| Formula | Symmetry | Method | Remark | Energy of mixing from CsHgF3 and CsCdF3 in the Pm-3m structure [meV/atom] |
|---|---|---|---|---|
| Cs$_2$CdHgF$_6$ | Fm$\bar{3}$m | PBE+D3 | doubtful: it includes the strain energy of another functional's geometry | 1.503 |